## Ru<sub>3</sub>Nb<sub>2</sub>Ca in #123
rev-vdW-DF2 results
electronic density of states near the Fermi level (within about 0.2 eV): 0.498 states/eV per atom

## Ni<sub>2</sub>YB<sub>2</sub> in #15
PBEsol results
electronic density of states near the Fermi level (within about 0.2 eV): 0.466 states/eV per atom

## NbCuSe2 in P63mc
PBEsol+SOC results
electronic density of states near the Fermi level (within about 0.2 eV): 0.079 states/eV per atom

## SnSi<sub>7</sub> in #156
LDA results
electronic density of states near the Fermi level (within about 0.2 eV): 0.113 states/eV per atom

## Mo<sub>3</sub>WN<sub>4</sub> in #25
mBEEF results
electronic density of states near the Fermi level (within about 0.2 eV): 0.529 states/eV per atom

## Ru<sub>3</sub>V in #221
optB88-vdW results
electronic density of states near the Fermi level (within about 0.2 eV): 1.214 states/eV per atom
average Fermi velocity: 4.335 10⁵ m/s

## GaZn<sub>2</sub>Sc<sub>3</sub> in #164
AM05 results
electronic density of states near the Fermi level (within about 0.2 eV): 0.792 states/eV per atom

## plutonium trichloride (PuCl<sub>3</sub>) in #176, +4.5% isotropic strain within the (0001) plane
BLYP+U results
remark: doubtful
electronic density of states near the Fermi level (within about 0.2 eV): 1.145 states/eV per atom
near-E<sub>F</sub> spin polarization: 100 %

## Ag<sub>2</sub>Zr in #139
rVV10 results
electronic density of states near the Fermi level (within about 0.2 eV): 0.595 states/eV per atom
average Fermi velocity: 2.430 10⁵ m/s

## Pd<sub>3</sub>Ca<sub>2</sub>Si in #166, -1% isotropic strain within the (11-20) plane
optPBE-vdW results
electronic density of states near the Fermi level (within about 0.2 eV): 0.318 states/eV per atom
strain energy: 2.210 meV per atom
average of the two in-plane principal stresses (tension taken as positive): -1.906 GPa

## ZrNi2P2 in I4/mmm
HSEsol results
electronic density of states near the Fermi level (within about 0.2 eV): 0.165 states/eV per atom

## SnAg<sub>2</sub>BeTe<sub>4</sub> in #121
PBEsol results
electronic density of states near the Fermi level (within about 0.2 eV): 0.198 states/eV per atom

## Cu<sub>8</sub>Ru in #139
r2SCAN+SOC results
electronic density of states near the Fermi level (within about 0.2 eV): 0.649 states/eV per atom

## IrRuGeSi in #65
HSE06 results
electronic density of states near the Fermi level (within about 0.2 eV): 0.230 states/eV per atom

## Cu<sub>5</sub>Au<sub>3</sub> in #65, +2.4% isotropic strain within the (001) plane
LDA results
electronic density of states near the Fermi level (within about 0.2 eV): 0.247 states/eV per atom
strain energy: 5.843 meV per atom
average of the two in-plane principal stresses (tension taken as positive): 2.643 GPa

## LiRhCa<sub>2</sub>N in #123
PBEsol results
electronic density of states near the Fermi level (within about 0.2 eV): 0.507 states/eV per atom
Voigt–Reuss–Hill shear modulus: 39.74 GPa
VRH Young's modulus: 100.2 GPa
elastic constant C<sub>11</sub>: 115.7 GPa
elastic constant C<sub>12</sub>: 11.60 GPa
elastic constant C<sub>13</sub>: 39.90 GPa

## AuRu<sub>2</sub>Y<sub>3</sub> in #123
PBEsol results
remark: doubtful
electronic density of states near the Fermi level (within about 0.2 eV): 0.498 states/eV per atom

## Ni<sub>3</sub>MgB in #221
PBEsol results
electronic density of states near the Fermi level (within about 0.2 eV): 0.749 states/eV per atom
Drude plasma energy ħω_p averaged over directions: 3.954 eV
(ρλ)_avg over directions: 9.223 10⁻¹⁶ Ω m²

## HfSc<sub>2</sub>Al in #123
r2SCAN results
electronic density of states near the Fermi level (within about 0.2 eV): 0.828 states/eV per atom
average Fermi velocity: 3.291 10⁵ m/s
Drude plasma energy ħω_p averaged over directions: 3.772 eV
ω<sub>p</sub> (basal plane): 4.117 eV
free-carrier plasma energy in the c direction: 2.965 eV
(ρλ)_avg over directions: 13.60 10⁻¹⁶ Ω m²

## CrB-type niobium monoboride, sheared by +4.5% between the [001] and [010] axes
optB86b-vdW results
electronic density of states near the Fermi level (within about 0.2 eV): 0.241 states/eV per atom
average Fermi velocity: 5.853 10⁵ m/s
strain energy: 13.84 meV per atom
τ<sub>shear</sub>: 8.598 GPa

## InAuMg<sub>2</sub>Se<sub>4</sub> in #8
optB88-vdW results
electronic density of states near the Fermi level (within about 0.2 eV): 0.072 states/eV per atom

## Ga<sub>2</sub>PdS<sub>4</sub> in #12, in the FeGa<sub>2</sub>S<sub>4</sub> lattice
rVV10 results
electronic density of states near the Fermi level (within about 0.2 eV): 0.515 states/eV per atom

## In<sub>2</sub>Pd in #140, -0.8% isotropic strain within the (100) plane
r2SCAN+rVV10+SOC results
electronic density of states near the Fermi level (within about 0.2 eV): 0.358 states/eV per atom

## NiPtSi in #216, in the PtPdSi lattice
LAK results
remark: doubtful
electronic density of states near the Fermi level (within about 0.2 eV): 0.370 states/eV per atom
average Fermi velocity: 7.239 10⁵ m/s
maximum atom-resolved spin moment: 0.466 μ_B